{"formula": "W3Co", "sg": "Pm-3n, no. 223", "xc": "HSE06", "formation energy per atom [eV atom⁻¹]": 0.2}
{"formula": "Ti2Mo2N3", "sg": "I4/mmm, no. 139", "xc": "HSE06", "formation energy per atom [eV atom⁻¹]": -1.1}
{"formula": "LaIr2B2C", "sg": "I4/mmm, no. 139", "xc": "HSE06", "remark": "doubtful: it includes the strain energy of another functional's geometry", "formation energy per atom [eV atom⁻¹]": -0.6}
{"formula": "TiZrSSe3", "sg": "P3m1", "xc": "r2SCAN+D3(BJ)", "formation energy per atom [eV atom⁻¹]": -1.3}
{"formula": "CaPdIn5", "sg": "P4/mmm, no. 123", "xc": "PBEsol", "formation energy per atom [eV atom⁻¹]": -0.4}
{"formula": "VClBr3", "sg": "Pmn2_1, no. 31", "xc": "HSE06+D3(BJ)", "formation energy per atom [eV atom⁻¹]": -1.2}
{"formula": "Y2LuAlO6", "sg": "R-3, no. 148", "xc": "SevenNet-l3i5+D3(BJ) (machine-learned potential)", "formation energy per atom [eV atom⁻¹]": -3.5}
{"formula": "Zr3S2Se2Te2", "sg": "C2/m, no. 12", "xc": "r2SCAN+D3(BJ)", "formation energy per atom [eV atom⁻¹]": -1.5}
{"formula": "PtCuAl2", "sg": "P-6m2, no. 187", "xc": "MACE-MPA-0 (machine-learned potential)", "formation energy per atom [eV atom⁻¹]": -0.4}
{"formula": "Hf2SnPbO8", "sg": "C2, no. 5", "xc": "r2SCAN", "formation energy per atom [eV atom⁻¹]": -2.5}
{"formula": "ordered ZnS0.6Se0.4", "sg": "Cm, no. 8", "xc": "r2SCAN", "formation energy per atom [eV atom⁻¹]": -0.9}
{"formula": "NaH2N", "sg": "P-42_1m, no. 113", "xc": "LDA", "formation energy per atom [eV atom⁻¹]": -0.7, "measured": "NaH2N (Fddd): formation enthalpy = -123.8 kJ/mol (298.15 K)"}